DFT results

We ran r²SCAN on a neutral W-site vacancy (V_W) in BaWS4 (I41/acd) (W-rich conditions) and found that its E_f is 3.6 eV. When a neutral O-site vacancy (V_O) in Mg3W2TeO12 (P2/c) (O-rich conditions) is calculated with HSE06, the E_f is 2.3 eV. We ran r²SCAN on a neutral La vacancy in Cs11La13N2Se3S20 (P1) (La-rich) and found that its E_f is 4.2 eV. When a neutral B-site vacancy (V_B) in NiB36N36 (C2/m) (B-rich conditions) is calculated with r2SCAN+rVV10, the E_f is 4.2 eV.